Computed values

- reconstructed a-Si3N4 surface with NH2 and NH groups, further modified with 3.4 HCl per nm², recoil ejection of SiCl(NH2) from the surface, 1.16 nm² cell, 0 K, one simulation of a 17.62 eV kick along the outward normal to the whole SiCl(NH2) unit, which is anchored by 2 Si-N bonds and whose Si sits 1.89 Å below the top atom: r2SCAN molecular dynamics (remark: a learned potential made the glass) potential energy change at 8.23 fs 2.22 eV, potential energy change at 16.82 fs 5.15 eV, potential energy change at 27.31 fs 8.08 eV, potential energy change at 40.81 fs 10.44 eV, potential energy change at 56.99 fs 11.60 eV, potential energy change at 74.47 fs 11.09 eV
- Mo substituting for Al at the (112)[1-10] symmetric tilt grain boundary in θ-CuAl2, substituting on the most compressed Al site, one solute atom per 0.83 nm²: r2SCAN meta-GGA (remark: not checked against measurements) segregation energy relative to a substitutional site in bulk CuAl2 (negative = favorable segregation) 0.11 eV
- α-cristobalite SiO2(101) with a single-silanol surface concentration of 4.9 × 10¹⁴ cm⁻², reaction O-H* + SnCl4 → O-SnCl3* + HCl (first ligand exchange), in-plane supercell area of 1.63 nm²: transition-state theory on r2SCAN+rVV10 (remark: this method missed its lab check on barriers; the products lie above the transition state) log10 of the rate constant (s⁻¹) for reaction from the adsorbed state at 300 °C 5.0, log10 of the rate constant (s⁻¹) for reaction from the adsorbed state at 400 °C 6.0
- amorphous GaZnO_x (Ga/Zn = 2/1), Zn atom (bonded to 4 O; 3.73 Å from the defect) at interstitial H (charge -1; as H on metal; nearest metals Zn at 1.7 Å, Ga at 1.7 Å, Ga at 2.8 Å, Ga at 3.0 Å and Ga at 3.4 Å): r2SCAN meta-GGA (remark: not checked against measurements; a learned potential made the glass; usually not the lowest form at this charge; without the cell's charged background, about 0.2 eV higher per unit of positive charge; with the core hole its sign may differ) Zn 1s XPS binding energy shift (initial-state approximation) referenced to the mean of all Zn sites in the defect-free film -0.68 eV, initial-state contribution to the Zn 1s binding energy shift, referenced to the same atom with no defect present -0.05 eV
- a-In–Ga–Zn–O with cation ratio In:Ga:Zn = 5:1:6, In atom (neighbours O at 2.08, 2.08, 2.11, 2.12 and 2.25 Å; nearest metal Zn at 3.07 Å; 2.55 Å from the defect) at interstitial H (charge +1; as a hydroxyl; nearest metals In at 2.5 Å, In at 2.6 Å, In at 2.7 Å, Ga at 2.7 Å and Zn at 3.0 Å): LAK ΔSCF on r2SCAN geometries (remark: not checked against measurements; a learned potential made the glass; without the cell's charged background, about 0.2 eV higher per unit of positive charge) ΔBE(In 3d) relative to the In mean in the defect-free film 0.32 eV
- reaction 5 MoCl5(g) + 37/4 SiH2Cl2(g) → Mo5Si3(s) + 25/4 SiCl4(g) + 37/2 HCl(g): CCSD(T) with measured sublimation enthalpies and rev-vdW-DF2's formation energy of the solid reaction enthalpy at 298 K -14.04 eV
- TiO2-terminated tetragonal SrTiO3(001), initially clean, with 2.5 HF nm⁻² adsorbed, surface area of 1.21 nm² per cell: r2SCAN+rVV10 (remark: a rebuilt layer, which a real surface needn't reach) Q_Bader (mean) of added H bound to 1 O 0.59 e, mean length of the H-O bonds formed by added H with O coordination number 1 0.966 Å
- reaction AlH3(N(CH3)3)* → AlH3* + N(CH3)3* on Al-terminated Al3Ti(110) precovered with 7.1 Br per nm², in-plane cell area 1.4 nm²: rev-vdW-DF2 (remark: this method missed its lab check on clean surfaces' barriers; the surface itself rearranges; the layer rearranges into a lower form than its reference; the search may have missed a lower arrangement of the layer; may include a further rebuilding of the surface; only an estimate, as no saddle converged) transition-state energy relative to the gas-phase reactant 0.19 eV, ΔE_a,app (covered − clean), with gas-phase reference states 1.08 eV
- IrO2 in P4_2/mnm, no. 136, Ga_Ir, chemical-potential range limited by precipitation of the pure elements or by vacancies forming spontaneously, without other compounds as competing phases: RPBE on r2SCAN geometries (remark: not checked against measurements) defect formation energy of dissolved Ga, Ir-rich chemical potentials, bulk Ga reference -2.59 eV, defect formation energy of dissolved Ga, O-rich chemical potentials, bulk Ga reference -4.42 eV
- non-crystalline As2Se3, reaction Se-Se + H2O → Se-OH + H-Se of one molecule with one Se-Se bond, at one typical 2.37 Å bond, attacked Se bonded to 1 Se and 1 As, leaving Se bonded to 1 Se and 1 As at 101° to the bond: r2SCAN on r2SCAN+rVV10 geometries (remark: the same calculation in r2SCAN+rVV10 missed its lab check on reaction energies; a learned potential made the glass) reaction energy ΔE referenced to the isolated molecule and the bare glass, negative if favorable 1.31 eV
- silicon vacancy near the interface of SiO2 with the (001) surface of relaxed Si0.75Ge0.25, 3.8 Å from interface 1 on the Si0.75Ge0.25 side, at a site with 1 Ge and 3 Si nearest neighbours: HSE06 hybrid DFT (remark: one site in one model; the carrier is trapped on other atoms nearby; its rebonding leaves an atom further out short of a bond; the defect moves or rebonds away from this site) total spin magnetic moment (q = -2) 0.00 μB, shortest distance between neighboring atoms across the vacancy, Si-Ge, charge state -2 2.33 Å
- acetylacetone (enol) adsorbed on bare rutile GeO2(110), coverage 0.93 per nm², reacted: split into C5H7O2 (on Ge) and H (on O), 1 O-H bond opened: r2SCAN+rVV10 (remark: depends on the slab's thickness; other products may be lower) reactive adsorption energy from the gas (negative if exothermic) -2.64 eV
- HI(ads) → H(ads) + I(ads) on Mo(110) at 6.2 nm⁻² Br precoverage, in-plane cell area 1.12 nm²: harmonic transition-state theory on rev-vdW-DF2 (remark: this method missed its lab check on clean surfaces' barriers; the saddle is mainly another motion than the bond's breaking) log10 of the forward rate coefficient in s⁻¹ at 200 °C 11.9, log10 of the forward rate coefficient in s⁻¹ at 300 °C 12.2, log10 of the forward rate coefficient in s⁻¹ at 400 °C 12.4, base-10 logarithm of the per-site reverse rate constant in s⁻¹ at 300 °C and unit coverages -6.2
- Si(110), with one H on each top Si atom, then modified (added HCl: 4.8 per nm²), recoil ejection of H from the surface, kick along the outward normal to the H atom, which has 1 H-Si bond to the surface and lies 0.81 Å below the highest atom, 1.25 nm² cell at 0 K: RPBE on r2SCAN geometries (remark: the same calculation in r2SCAN missed its lab check on differences between elements' cohesive energies) single-point removal energy of neutral H with no geometry optimization 3.64 eV
- baddeleyite (ZrO2), Hf_Zr–V_O, charge 0, on the O site with 4 Zr at 2.15 to 2.27 Å, atom: Zr with 6 O at 2.05 to 2.26 Å, 2.2 Å from the defect: PBEsol ΔSCF on r2SCAN geometries (remark: such values missed their lab check, which had only other elements) Zr 3d core-level shift relative to the perfect crystal -0.85 eV
- uncovered (111) face of CoSi2 with a terminal silicon–cobalt–silicon trilayer, surface Si atom (bonded to 4 Co and 2 Si, and to Ti of the adsorbate; 1.4 Å below the adsorbate-free surface's top heavy atom) beside reacted TiI4 (split into I3Ti (on Co and Si) and I (on Co and Si)), areal coverage of 0.91 per square nanometer: RPBE ΔSCF on r2SCAN+rVV10 geometries (remark: its lab check passed, but had no case like this; other products may be lower) Si 2p3/2 BE (vs. E_F, one-point calibration to experiment) 99.74 eV, binding energy offset of the silicon 2p3/2 photoemission peak from the substrate's own peak 0.25 eV
- Ti2CN in I4_1/amd, no. 141, migration of the Ir interstitial, ordered alloy: r2SCAN meta-GGA (remark: not checked against measurements) energy barrier for migration parallel to [100] 0.67 eV, migration barrier in all three dimensions 1.10 eV, formation energy of the highest transition state for Ir migration, referenced to bulk Ir 10.32 eV
- reaction Rh(acac)(cod)* + O* → Rh(cod)* + CH3C(O)2CHC(CH3)O* on Rh(100), acac: acetylacetonate, cod: 1,5-cyclooctadiene: rev-vdW-DF2 (remark: this method puts whole depositions too far uphill) Δ_rE for separately adsorbed species 0.29 eV
- zinc-blende InP in F-43m, N on P's site next to P on In's site, charge +1, spin 1/2, about C3v symmetry, nucleus: P with 1 P at 2.26 Å and 3 In at 2.61 to 2.65 Å, 4.57 Å from the atom with the most spin, mean of 3 alike: r2SCAN on HSE06 geometries (remark: this charge is never the stable one) ∫(ρ↑ − ρ↓) dV over the atom's Voronoi cell 0.012 electrons
- amorphous fluorinated silicon oxide (SiOF) with 7 at.% fluorine (simulation cell Si36F8O68), reaction Si-O + H2S → Si-SH + H-O of one molecule with one Si-O bond, attack on Si bonded to 4 O, cleaving one typical 1.61 Å bond to O that bridges 2 Si at 168°: r2SCAN+rVV10 (remark: this method missed its lab check on reaction energies; the glass is a bond-switching model) ΔG_r (T = 25 °C, p_i = 1 bar for every gas) 1.62 eV, ΔG_r (T = 400 °C, p_i = 1 bar for every gas) 2.23 eV, ΔG_r (T = 900 °C, p_i = 1 bar for every gas) 2.98 eV
- V(C2H6O7P2)(H2O)4⁺ (aq), octahedral, triplet, ligand bound by 2 phosphoryl O, protonated at alcohol O and phosphoryl O ×2; ligand, in any protonation state: 1-hydroxyethane-1,1-diphosphonate: ωB97M-V/SMD//B3LYP-D4 with 12 explicit outer waters Σq_IAO(outer H2O) 0.44 e
- aluminum-doped HfO2 in the polar Pca2_1 phase, Al on 12.5% of cation sites with compensating V_O on 3.12% of O sites, (111) film, -2% biaxial strain, Hf28Al4O62 SQS cell, homogeneous polarization switching via the tetragonal phase: r2SCAN+rVV10 (remark: a more distorted form of the stress-free polar phase is lower; the tetragonal structure is distorted) V_TS per cation 32.38 Å³, calculated energy gap (at the transition state) 4.56 eV
- tetragonal SnO, Y_Sn, charge +1, atom: O with 1 Y at 2.21 Å and 3 Sn at 2.21 to 2.26 Å, 2.2 Å from the defect: PBEsol ΔSCF on r2SCAN geometries (remark: such values missed their lab check) O 1s core-level shift relative to the perfect crystal 0.21 eV
- amorphous InZnO_x (In/Zn = 5/1), O atom (bonded to 3 In and 1 Zn; 3.52 Å from the defect) at interstitial H (charge -1; as a hydroxyl; nearest metals In at 2.4 Å, In at 2.7 Å, In at 2.8 Å, In at 2.8 Å and Zn at 3.2 Å): r2SCAN meta-GGA (remark: not checked against measurements; a learned potential made the glass; it may ionize in a larger cell; metals trap two of the electrons, and in HSE06 such forms are almost never as stable as charge +1; includes a lasting rearrangement of the glass; without the cell's charged background, about 0.2 eV higher per unit of positive charge; with the core hole its sign may differ) O 1s XPS binding energy shift (initial-state approximation) referenced to the mean of all O sites in the defect-free film -0.23 eV, initial-state contribution to the O 1s binding energy shift, referenced to the same atom with no defect present 0.22 eV